Calculated properties

Calculations on one impact of a neutral 25 eV Ar atom on HF-treated α-cristobalite SiO2(101), 4.9 single silanols and 2.5 added HF per nm² (incident along the normal, aimed at a point 0.1 Å from the highest Si atom, on a line that passes 0.65 Å from F 0.4 Å above the top and 0.10 Å from Si 1.1 Å below the top, slab at 0 K) with r²SCAN molecular dynamics (remark: not checked against measurements; the total energy wasn't well conserved; one trajectory, not a mean) yield a kinetic energy of the scattered Ar of 1.62 eV and an energy ratio E1/E0 of the scattered Ar projectile of 6.5 %. With PBEsol ΔSCF on HSE06 geometries, we obtain for a Zn atom (bonded to 5 O at 2.02 to 2.29 Å; 2.4 Å from the defect's centre; 0.6 Å into the amorphous In3GaZn2O8 from the interface) at an O vacancy with added H (charge +3; 1.1 Å into the amorphous In3GaZn2O8 from the interface) in a stack of amorphous HfO2 on amorphous In3GaZn2O8 (remark: atoms' shifts narrowly missed their lab check; one small model of the interface; includes a wider rearrangement of the stack; atoms move off their sites; the passivant doesn't stay bonded at the defect) a Zn 2p CLS vs. mean BE inside defect-free a-In3GaZn2O8 of 0.78 eV, a zinc 2p chemical shift excluding final-state screening, referred to the average photoemission line inside the amorphous In3GaZn2O8 film without the defect of 0.73 eV and a screening contribution to the Zn 2p binding-energy shift with respect to the average inside the a-In3GaZn2O8 without the defect of 0.05 eV. With LAK + Landauer transport, we obtain for the ruthenium-containing [1-10] symmetric tilt boundary Σ11(113) in bcc molybdenum (substituting for Mo, 1.01 solute atoms per nm²) (remark: the same calculation in r2SCAN missed its lab check on pure metals' clean boundaries; may not be converged) an additional specific resistance due to the solute of 0.031 fΩ m², a Sharvin-corrected specific resistance of 0.941 fΩ m², a mean reflection coefficient for electrons of 52.5 % and a Landauer conductance per unit cross-sectional area of 0.5581 ×10¹⁵ S/m². With r2SCAN, we obtain for S trapped at a vacancy of Ir in IrO2 in P42/mnm (S next to 3 O) a Bader charge on S of 2.24 e and a sulfur atomic volume V from Bader partitioning of 8.2 Å3. Calculations on a Ta atom (in a molecule with no bond to the surface; bonded to 5 N) of intact adsorbed Ta(NMe2)5 on β-Si3N4 (0001) with surface densities of 6.0 nm⁻² for NH2 and 6.0 nm⁻² for NH (coverage 0.67 per nm²) with HSE06 ΔSCF on r²SCAN+rVV10 geometries (remark: its lab check passed, but had no case like this; its calibration, in a metal, may not carry over; less sure for a transition metal in a compound) yield a Ta 4f7/2 core-level binding energy (CLBE, from the surface's pre-adsorption vacuum level, aligned to one measured peak) of 28.59 eV. Calculations on a defect pair of Al-site C and an Al monovacancy in alpha-Al2O3 (in its lowest form at each charge) with HSEsol (remark: the spin is unsure; not checked against measurements) yield a (-/0) level relative to the valence band maximum of 1.35 eV, a pressure coefficient of the (0/-1) transition level relative to the valence band maximum of 2 meV/GPa and a rate of change with pressure of EC − ET for the (0/-1) level of 48 meV/GPa. With DD-PBE0 on HSE06 geometries, we obtain for B-site vanadium in c-BN (charge -1, spin 3/2, about C3v symmetry, nucleus: B with 4 N at 1.51 to 1.59 Å, 2.6 Å from the atom with the most spin, mean of 6 alike) an isotropic ¹¹B hyperfine coupling constant of 5.20 MHz, an A_dip(¹¹B) (A∥ = A_iso + 2A_dip) of 1.05 MHz, an e²qQ/h for ¹¹B of -0.50 MHz and a N↑ − N↓ in the atom's Voronoi cell of 0.018 electrons. Calculations on the N-for-O substitution in amorphous In-Zn oxide with 5 In to every 1 Zn (at an O site originally bonded to In at 2.05 Å, In at 2.09 Å, In at 2.09 Å, Fermi level at the conduction band minimum, against ½N2 and ½O2) with DD-PBE0 (remark: a learned potential made the glass; not checked against measurements, and a related check on crystals missed; a single hole may be bound too weakly; one site in one model; may include the glass's own relaxation) yield a formation energy at charge 0 of 4.60 eV. With DD-PBE0 on HSE06 geometries, we obtain for a defect pair of a substitutional Se atom and a substitutional Sn atom in Si (charge +1, spin 1/2, about C3v symmetry, nucleus: Si with 4 Si at 2.35 to 2.36 Å, 3.7 Å from the atom with the most spin, mean of 6 alike) (remark: probably depends on the cell's size; the isotropic part lacks core polarization) a ²⁹Si a_iso of -12.8 MHz and a ²⁹Si anisotropic hyperfine parameter b (with A∥ = a + 2b) of -0.73 MHz. Calculations on an In atom (bonded to 5 O; to 4 O without the defect; 3.42 Å from the defect) at an O vacancy (charge +2; the missing O was bonded to 2 In, 1 Ga and 1 Zn; nearest metals Ga at 2.0 Å, In at 2.1 Å, Zn at 2.2 Å, In at 2.2 Å and In at 3.4 Å) in amorphous 3:2:1 indium-gallium-zinc oxide with HSE06 on r²SCAN geometries (remark: such values missed their lab check, which had only other elements; a learned potential made the glass; the sign means little, as η is near 1) yield a C_Q (e²qQ/h) of ¹¹⁵In of -320 MHz. With LAK on r²SCAN geometries, we obtain for an O atom (bonded to 1 In and 2 Ga; 3.78 Å from the defect) at interstitial H (charge +1; as a hydroxyl; nearest metals In at 2.5 Å, Ga at 2.5 Å, Ga at 2.7 Å, Ga at 3.1 Å and Ga at 3.1 Å) in a-InGaO (In:Ga = 1:1) (remark: such values missed their lab check; a learned potential made the glass; includes a lasting rearrangement of the glass) an electric quadrupole coupling constant C_Q of the O-17 nucleus of 4.72 MHz. Calculations on In at an interstitial site in rhombohedral perovskite AlLaO3 (in the lowest form on its migration path) with PBEsol (remark: rough, as the host's stress is far from linear; depends on the cell's size; a rival form or path lies close; not checked against measurements) yield a relaxation volume ΔV_rel of the +1 charge state, Fermi energy at the valence band edge of 31.2 Å3 and a relaxation volume of the defect with charge +1, electron chemical potential at the CBM of 30.0 Å3.